Q: What does HSE06+D3 give for defect chalcopyrite MgGa₂Se₄?
A: The magnetic moment per atom is 0.00 μ_B/atom.

Task: estimate the r2SCAN+rVV10 result for NaLiB₂O₄ [#82].
Answer: E_form -2.46 eV/atom

Task: estimate the HSE06 result for Cs₂BaP₂O₇ [#166].
Answer: E_form -2.57 eV/atom

Task: estimate the r2SCAN result for CsBaF₃ [#194].
Answer: magnetic moment per atom 0.00 μ_B/atom